Q: What does r2SCAN give for an O atom (bonded to 4 Zn; 2.75 Å from the defect) at interstitial H (charge -1; as H on metal; nearest metals Zn at 1.6 Å, Zn at 1.7 Å, Ga at 3.3 Å, Zn at 3.4 Å and Zn at 3.5 Å) in a-GaZnO (Ga:Zn = 1:5) (remark: not checked against measurements; a learned potential made the glass; usually not the lowest form at this charge; includes a lasting rearrangement of the glass; without the cell's charged background, about 0.2 eV higher per unit of positive charge; with the core hole its sign may differ)?
A: The initial-state O 1s binding-energy shift (relative to its element's mean in the defect-free film) is 0.17 eV and the initial-state O 1s binding-energy shift (relative to the same atom without the defect) is 0.14 eV.

Task: estimate the r2SCAN result for an O atom (bonded to 1 In and 2 Ga; 3.63 Å from the defect) at interstitial H (charge -1; as a hydroxyl; nearest metals In at 2.6 Å, In at 2.7 Å, In at 2.7 Å, In at 2.8 Å and In at 2.9 Å) in amorphous indium gallium zinc oxide with an atomic ratio of In:Ga:Zn = 2:3:1 (remark: not checked against measurements; a learned potential made the glass; it may ionize in a larger cell; metals trap two of the electrons, and in HSE06 such forms are almost never as stable as charge +1; includes a lasting rearrangement of the glass; without the cell's charged background, about 0.2 eV higher per unit of positive charge; with the core hole its sign may differ).
Answer: initial-state O 1s binding-energy shift (relative to its element's mean in the defect-free film) -0.43 eV and initial-state O 1s binding-energy shift (relative to the same atom without the defect) -0.10 eV

Task: estimate the r2SCAN result for an O atom (bonded to 2 In and 1 Ga; 3.34 Å from the defect) at an O vacancy holding one H (charge +1; as H on metal; the missing O was bonded to 2 In and 1 Ga; nearest metals Ga at 1.8 Å, In at 2.2 Å, In at 2.3 Å, In at 3.6 Å and Ga at 3.7 Å) in amorphous indium gallium zinc oxide with an atomic ratio of In:Ga:Zn = 3:2:1 (remark: not checked against measurements; a learned potential made the glass; without the cell's charged background, about 0.2 eV higher per unit of positive charge; with the core hole its sign may differ).
Answer: initial-state O 1s binding-energy shift (relative to its element's mean in the defect-free film) -0.80 eV and initial-state O 1s binding-energy shift (relative to the same atom without the defect) 0.12 eV

Task: estimate the r2SCAN result for an O atom (bonded to 2 In and 2 Zn; 2.89 Å from the defect) at an O vacancy holding two H (charge +2; as one H on metal and a hydroxyl; the missing O was bonded to 2 In and 2 Zn; nearest metals Zn at 1.9 Å, In at 2.2 Å, In at 2.5 Å, Zn at 2.6 Å and Ga at 3.3 Å) in amorphous In-Ga-Zn oxide (In:Ga:Zn = 1:1:2) (remark: not checked against measurements; a learned potential made the glass; without the cell's charged background, about 0.2 eV higher per unit of positive charge; with the core hole its sign may differ).
Answer: initial-state O 1s binding-energy shift (relative to its element's mean in the defect-free film) 0.40 eV and initial-state O 1s binding-energy shift (relative to the same atom without the defect) 0.35 eV

Q: What does r2SCAN give for an O atom (bonded to 1 In and 2 Zn; to 2 In and 2 Zn without the defect; 2.81 Å from the defect) at an O vacancy holding two H (charge +2; as one H on metal and a hydroxyl; the missing O was bonded to 2 In and 2 Zn; nearest metals In at 1.9 Å, Zn at 2.1 Å, Zn at 2.2 Å, Ga at 3.1 Å and In at 3.2 Å) in amorphous In-Ga-Zn oxide (In:Ga:Zn = 1:1:4) (remark: not checked against measurements; a learned potential made the glass; without the cell's charged background, about 0.2 eV higher per unit of positive charge; with the core hole its sign may differ)?
A: The initial-state O 1s binding-energy shift (relative to its element's mean in the defect-free film) is -0.01 eV and the initial-state O 1s binding-energy shift (relative to the same atom without the defect) is 0.17 eV.

Q: What does r2SCAN give for an O atom (bonded to 2 Ga and 2 Zn; 3.65 Å from the defect) at interstitial H (charge +1; as a hydroxyl; nearest metals Ga at 2.4 Å, Ga at 2.5 Å, Zn at 2.5 Å, Ga at 2.6 Å and Ga at 3.4 Å) in a-GaZnO (Ga:Zn = 2:1) (remark: not checked against measurements; a learned potential made the glass; includes a lasting rearrangement of the glass; without the cell's charged background, about 0.2 eV higher per unit of positive charge; with the core hole its sign may differ)?
A: The initial-state O 1s binding-energy shift (relative to its element's mean in the defect-free film) is -0.06 eV and the initial-state O 1s binding-energy shift (relative to the same atom without the defect) is -0.18 eV.

Task: estimate the r2SCAN result for an O atom (bonded to 2 In and 2 Zn; 2.98 Å from the defect) at an O vacancy (charge 0; the missing O was bonded to 2 In and 1 Zn; nearest metals In at 2.0 Å, Zn at 2.3 Å, In at 2.6 Å, Zn at 2.6 Å and In at 3.0 Å) in amorphous indium gallium zinc oxide with an atomic ratio of In:Ga:Zn = 2:1:3 (remark: not checked against measurements; a learned potential made the glass; it may ionize in a larger cell; with the core hole its sign may differ).
Answer: initial-state O 1s binding-energy shift (relative to its element's mean in the defect-free film) 0.47 eV and initial-state O 1s binding-energy shift (relative to the same atom without the defect) 0.12 eV

Q: What does r2SCAN give for an O atom (bonded to 3 In and 2 Zn; 2.69 Å from the defect) at an O vacancy holding one H (charge +1; as H on metal; the missing O was bonded to 2 In and 2 Zn; nearest metals Zn at 1.9 Å, In at 2.0 Å, Zn at 2.3 Å, In at 2.4 Å and Zn at 3.3 Å) in amorphous In-Zn oxide (In:Zn = 1:2) (remark: not checked against measurements; a learned potential made the glass; without the cell's charged background, about 0.2 eV higher per unit of positive charge; with the core hole its sign may differ)?
A: The initial-state O 1s binding-energy shift (relative to its element's mean in the defect-free film) is -0.07 eV and the initial-state O 1s binding-energy shift (relative to the same atom without the defect) is -0.10 eV.

Q: What does r2SCAN give for an O atom (bonded to 1 In and 3 Zn; 2.98 Å from the defect) at an O vacancy (charge +2; the missing O was bonded to 4 In; nearest metals In at 2.3 Å, In at 2.5 Å, In at 2.7 Å, In at 2.8 Å and Zn at 3.1 Å) in a-InZnO (In:Zn = 1:1) (remark: not checked against measurements; a learned potential made the glass; includes a lasting rearrangement of the glass; without the cell's charged background, about 0.2 eV higher per unit of positive charge; with the core hole its sign may differ)?
A: The initial-state O 1s binding-energy shift (relative to its element's mean in the defect-free film) is 0.33 eV and the initial-state O 1s binding-energy shift (relative to the same atom without the defect) is 0.27 eV.

Q: What does r2SCAN give for an O atom (bonded to 2 Ga and 1 Zn; 3.50 Å from the defect) at interstitial H (charge +1; as a hydroxyl; nearest metals Ga at 2.3 Å, Zn at 2.3 Å, Ga at 2.4 Å, Ga at 2.5 Å and In at 2.8 Å) in amorphous indium gallium zinc oxide with an atomic ratio of In:Ga:Zn = 1:4:1 (remark: not checked against measurements; a learned potential made the glass; without the cell's charged background, about 0.2 eV higher per unit of positive charge; with the core hole its sign may differ)?
A: The initial-state O 1s binding-energy shift (relative to its element's mean in the defect-free film) is -0.39 eV and the initial-state O 1s binding-energy shift (relative to the same atom without the defect) is 0.26 eV.

Q: What does r2SCAN give for an O atom (bonded to 3 Ga; 2.30 Å from the defect) at interstitial H (charge +1; as a hydroxyl; nearest metals Ga at 2.3 Å, Ga at 2.3 Å, Ga at 2.5 Å, Ga at 3.3 Å and Ga at 3.3 Å) in amorphous Ga-Zn oxide (Ga:Zn = 5:1) (remark: not checked against measurements; a learned potential made the glass; without the cell's charged background, about 0.2 eV higher per unit of positive charge; with the core hole its sign may differ)?
A: The initial-state O 1s binding-energy shift (relative to its element's mean in the defect-free film) is 0.01 eV and the initial-state O 1s binding-energy shift (relative to the same atom without the defect) is 0.16 eV.

Q: What does r2SCAN give for an O atom (bonded to 2 In and 1 Ga; to 3 In and 1 Ga without the defect; 1.72 Å from the defect) at interstitial H (charge -1; as a hydroxyl; nearest metals Ga at 2.4 Å, In at 2.6 Å, Ga at 2.8 Å, In at 3.0 Å and In at 3.1 Å) in amorphous In-Ga oxide (In:Ga = 2:1) (remark: not checked against measurements; a learned potential made the glass; metals trap two of the electrons, and in HSE06 such forms are almost never as stable as charge +1; without the cell's charged background, about 0.2 eV higher per unit of positive charge; with the core hole its sign may differ)?
A: The initial-state O 1s binding-energy shift (relative to its element's mean in the defect-free film) is -0.20 eV and the initial-state O 1s binding-energy shift (relative to the same atom without the defect) is -0.70 eV.